Simulation summary

Formula	Space group	Functional	Remark	Formation energy from the elements [eV per atom]
Ni8AgAu	P2/m	DFT-PBEsol	-	0.17
Pd$_3$Al$_2$	I4/mmm, no. 139	DFT-HSE06	-	-1.02
BaCa$_2$Mg	Fm$\bar{3}$m, no. 225	PET-OMat-S (machine-learned potential)	-	0.04
BaAg$_3$Si	I4mm, no. 107	DFT-HSE06	-	-0.20
IrPt$_3$Si$_8$	Pm$\bar{3}$m, no. 221	DFT-r2SCAN	-	-0.50
Ta$_4$NbN$_5$	P$\bar{6}$m2, no. 187	SevenNet-l3i5 (machine-learned potential)	-	-1.17
SrAg$_2$S$_2$	I4$_1$/amd, no. 141	PET-OMat-S (machine-learned potential)	-	-0.92
ZnY$_2$O$_4$	Fd$\bar{3}$m, no. 227	rSCAN	doubtful: it includes the strain energy of another functional's geometry	-3.07